Computed values

* tetragonal CrGeO$_4$ (I4$_1$md): a learned potential, quasi-harmonic to first order, on a structure that the potential relaxed and DFT didn't thermal expansion along c at 300 K by a learned potential 1.8 10⁻⁶/K